Calculated properties

Zr2STe2Se in Cm by r2SCAN+D3(BJ) → density 5.440 g/cm3, mean distance to the closest neighbouring atom 2.692 angstrom, mean nearest-neighbour (NN) distance of selenium for a coordination number of 3 2.675 angstrom, mean nearest-neighbour (NN) distance of tellurium for a coordination number of 3 2.917 angstrom
MgZn₂Sn₂Se₅ in R3m by PET-OMat-S (machine-learned potential) → volume 23.1 Å³/atom
Ba2YAg5S6 in C2/m by DFT-LDA → calculated E_g 1.03 eV
ZrIr7 in Fm-3m by r2SCAN meta-GGA → volume 14.8 Å³/atom
RuNO₂F₆ in Cmmm, under 6 GPa by r2SCAN+D3(BJ) → a 6.610 angstrom, unit-cell edge length c 5.336 angstrom, density 3.967 g/cm3, mean distance to the closest neighbouring atom 1.632 angstrom
ordered Y₂In₀.₅Ga₀.₅N₃ in P2/m, constrained to the Sc₄InGaN₆ lattice by TPSSh → calculated E_g^dir 1.600 eV
CaScCo₂Pb₂ in P3̄m1 by PET-OMat-S (machine-learned potential) → lowest ω_opt(Γ) (< 0 if imaginary) 72.32 1/cm
CuGa₃Sb₂Se₂ in P4̄m2, constrained to the CuGa₃As₂Se₂ lattice by DFT (PBEsol) → lowest ω_opt(Γ) (< 0 if imaginary) 11.74 1/cm
LiNbO3-type MgTiO3 in R3c by rSCAN → calculated E_g 3.77 eV; vs experiment: MgTiO3 (R-3): band gap 3.7 eV (298 K)
PbSn₄Se₅ in R3̄m by MACE-MPA-0 (machine-learned potential) → polycrystalline shear modulus in the Voigt-Reuss-Hill approximation 20.13 GPa, E_VRH 52.79 GPa, second-order elastic constant C11 72.91 GPa, second-order elastic constant C12 28.00 GPa, second-order elastic constant C13 39.38 GPa, second-order elastic constant C33 60.26 GPa
NaTlS in P3m1 by MACE-MPA-0 (machine-learned potential) → lowest ω_opt(Γ) (< 0 if imaginary) 94.57 1/cm
CoPb2 in I4/mcm by DFT-LDA → Debye temperature (elastic) 214.4 K
Hf3S2Se3Te in P3m1, -0.8% biaxial strain in the (0001) plane by HSE06+D3(BJ) → average DOS within approximately ±0.2 eV of the Fermi level 0.141 states/eV per atom, ΔE vs. the undeformed cell 1.490 meV/atom, half-trace of the in-plane stress tensor (compression negative) -1.225 GPa
15R-ZnS, +1.6% (0001) biaxial strain, out-of-plane dimension fixed by DFT (PBEsol) → total (electronic + ionic) dielectric constant 9.3; vs experiment: unstrained ZnS (sphalerite, F-43m): static permittivity 8.3 (mineral)
ZrNi₅ in Cmmm, uniaxial [010] strain of +1.6% by AM05 → volume 11.9 Å³/atom
BeAg2I3Br in Cm by PET-OMAD-S (machine-learned potential) → bulk elastic modulus 16 GPa
AlSb in F4̄3m, [110]–[001] shear strain: +2.25% by DFT-LDA → ΔE vs. the undeformed cell 1.728 meV/atom, shear stress 0.858 GPa
Rb2Li2ThO4 in C2/m by r2SCAN meta-GGA → lowest ω_opt(Γ) (< 0 if imaginary) 50.36 1/cm, orientationally averaged electronic relative permittivity ε_r,∞ 3.079, polarization-averaged long-wavelength refractive index 1.755
CaPd₂Ga₃ in P6/mmm by HSE12+SOC → volume 17.9 Å³/atom
beta-Al₂TiO₅ in Cmcm by r2SCAN+D3(BJ) → orientationally averaged electronic relative permittivity ε_r,∞ 3.847, polarization-averaged long-wavelength refractive index 1.961; vs experiment: refractive index 2.04 (orthorhombic, at 589 nm, greatest principal value)
BaNiZnAl₂ in I4mm by PBEsol+SOC → calculated E_g 0.00 eV
La6MoO12 in R-3, at 6 GPa by r2SCAN meta-GGA → volume 15.3 Å³/atom
IrCu3Al2 in Cmmm by DFT-LDA → average DOS within approximately ±0.2 eV of the Fermi level 0.432 states/eV per atom
Co₂AlGe₂ in P3̄m1 by WC → average DOS within approximately ±0.2 eV of the Fermi level 0.365 states/eV per atom
SrCuO6I in P312, -0.75% uniaxial strain along [1-100] by DFT (PBEsol) → lowest ω_opt(Γ) (< 0 if imaginary) 119.8 1/cm
Sn₂TeSe₅S in Cm by HSE06+D3(BJ) → bulk elastic modulus 38 GPa
Ba₄AsBiO in I4mm by r2SCAN meta-GGA → harmonic average of the effective mass of holes over crystal directions 0.306 m0, highest Γ-point phonon frequency of the simulation cell 269.6 1/cm
ordered Ti₀.₅Zr₀.₅S₁.₅Se₀.₅ in Cm by r2SCAN+D3(BJ)-ATM → calculated E_g 0.48 eV
PtAu₂ in C2/m, uniaxial [100] strain of +1.2% by DFT (PBEsol) → volume 16.3 Å³/atom
ScZnAg₂ in P4mm by r2SCAN meta-GGA → volume 17.7 Å³/atom
Hf₂N₂AtBr in C2/c by rVV10 → electron effective mass m* 0.46 m0
ordered Zr₂CS₀.₅Se₀.₅ in P6̄m2 by r2SCAN+SOC → volume 16.0 Å³/atom